Task: estimate the GGA-PBEsol result for TiFeNiZn (F-43m).
Answer: bulk modulus 193 GPa